According to BEEF-vdW on rev-vdW-DF2 geometries, an ordered monolayer of the aminosilane C15H35NSi (O-H* + R-SiMe2(NMe2) → O-SiMe2R* + HNMe2, R = undecyl) on α-quartz SiO2(0001) with 9.7 geminal silanols per nm² (remark: not checked against measurements; a small difference, which magnifies errors) has a reaction energy ΔE_r per molecule inserted into the monolayer (from 1.95 to 2.44 molecules/nm², negative if downhill) of -0.4 eV and a reaction energy ΔE_r per molecule inserted into the monolayer (from 2.44 to 3.25 molecules/nm², negative if downhill) of 1.1 eV.
At the HSE06 on r²SCAN geometries level, an O atom (neighbours Ga at 1.90 Å (which has 4 O), Ga at 2.06 Å (5 O), In at 2.17 Å (5 O), In at 2.27 Å (5 O); 3.26 Å from the defect) at an O vacancy (charge +2; the missing O was bonded to 1 In, 1 Ga and 2 Zn; nearest metals Zn at 2.1 Å, Zn at 2.2 Å, Ga at 2.2 Å, In at 2.3 Å and Ga at 2.9 Å) in amorphous InGaZnO4 (cooled at 3 K/ps) (remark: such values missed their lab check; a learned potential made the glass; the sign means little, as η is near 1) shows a ¹⁷O NMR quadrupolar coupling parameter C_Q of 1.60 MHz and a quadrupole asymmetry parameter η of 0.93.